Crystal	Symmetry	Case	Functional	Remark	Result
amorphous Si2N2O with one added Ni atom	-	charge state 0, averaged over the lowest-energy site in each cell	HSE06 on r²SCAN geometries	not checked against measurements; a learned potential made the glass	insertion energy relative to an isolated Ni atom -2.28 eV
WSi2	I4/mmm	C trapped at a vacancy of Si, C next to 1 Si and 4 W, including the vacancy's formation, C taken from CH4 with release of H2, removed Si referred to the pure element	RPBE on rescaled r²SCAN geometries	not checked against measurements; vacancy energies converge slowly with the cell's size in this crystal	solution energy E_sol excluding zero-point energy 4.97 eV; solution energy with zero-point vibrational energy (ZPVE) evaluated at the r2SCAN level 4.39 eV
N3Ta4	I4/mmm, #139	Be_i, ordered-vacancy NaCl-type structure	r2SCAN	not checked against measurements; the ideal crystal is unstable in this method	dissolution energy of Be, referenced to bulk Be 1.33 eV
TaN	P-62m	Os on Ta's site, the lowest of the inequivalent sites, rich limits set by the pure elements or spontaneous vacancies, ignoring other compounds	optB86b-vdW on r²SCAN geometries	not checked against measurements; may not be converged with the cell's size	Os impurity formation energy in the Ta-rich limit, referenced to bulk Os 3.97 eV; Os impurity formation energy in the N-rich limit, referenced to bulk Os 1.29 eV